Calculated properties

- low-density non-crystalline InGaZnO4 (mass density 5.53 g/cm³), O atom (bonded to 2 In and 1 Ga at 1.92 to 2.14 Å), non-defective cell, melt-quench realization 4: LAK on r²SCAN geometries (remark: such values missed their lab check; a learned potential made the glass) ¹⁷O quadrupolar coupling constant C_Q 4.31 MHz